| compound | symmetry | functional | result |
|---|---|---|---|
| orthorhombic Ni3Si2 | Fdd2 | r2SCAN | unscreened plasma frequency 3.17 eV; root mean square (RMS) electron velocity on the Fermi surface 3.73 ×10⁵ m/s; figure of merit ρ0λ 20.8 ×10⁻¹⁶ Ω m²; minimum plasma frequency 2.70 eV; largest principal value of ωp 3.54 eV; resistivity–mean free path product along the best axis 17.8 ×10⁻¹⁶ Ω m² |
| Ru2AlSi | P4/mmm | r2SCAN | optical reflectivity R at 450 nm 39 %; optical reflectivity R at 550 nm 32 %; optical reflectivity R at 633 nm 22 %; optical reflectivity R at 650 nm 20 % |
| tetragonal ZrRhAu2 | P4/nmm | r2SCAN | wavelength of the dip in reflectivity 650 nm; R_min at the reflectivity dip 47 % |
| orthorhombic Ag3Br2F | Cmc2_1 | r2SCAN | E_form -0.68 eV atom⁻¹ |
| rhombohedral rubidium hexafluorobromate | R-3 | r2SCAN | electric field gradient Vzz at Rb 1.14 ×10²¹ V/m²; asymmetry parameter of the electric field gradient at Rb 0.00; magnitude of the Rb quadrupole coupling constant 3.67 MHz; highest ν_NQR(Rb) 1.83 MHz; electric field gradient Vzz at Br 0.85 ×10²¹ V/m²; asymmetry parameter of the electric field gradient at Br 0.00 |
| monoclinic C3H5N5O3Zn | Cc | r2SCAN+rVV10 shifted to the HSE06 gap | c-axis refractive index at 589 nm 1.56; refractive index at 589 nm for light polarized along b 1.77; index of refraction for 589 nm light polarized perpendicular to the bc-plane 1.81 |
| CrPt2Al4 | R-3m | r2SCAN | compression modulus 157 GPa |
| RhSbO4 | I41md | r2SCAN shifted to the HSE06 gap | refractive index perpendicular to the c axis at 589 nm 2.47; c-axis refractive index at 589 nm 2.65 |
| monoclinic Na3La2ScTe6 | C2/m | r2SCAN+rVV10 | atomic volume 32.3 Å³ per atom |
| tetragonal LiAg2PS4 | I-42m | r2SCAN | shortest P–S bond length 2.06 Å; shortest Ag–S bond length 2.53 Å; shortest Li–S bond length 2.54 Å |
| hexagonal LiAcCrH6 | P-6m2 | r2SCAN + spin-orbit coupling | anisotropy constant K 1.62 MJ/m³; magneto-crystalline anisotropy energy E_MCA 0.92 meV per magnetic atom; anisotropy field Ba 12 T; hardness parameter κ 4.05; upper bound on (BH)_max 25 kJ/m³; μ₀M_spin 0.35 T |
| rhombohedral zinc tin arsenide | R3m | r2SCAN+rVV10 | optical reflectivity R at 450 nm 36 %; optical reflectivity R at 550 nm 37 %; optical reflectivity R at 633 nm 37 %; optical reflectivity R at 650 nm 37 % |